compound; symmetry; theory; energy of formation [eV per atom]
CsBrF2; P6_3/mmc; LDA; -2.02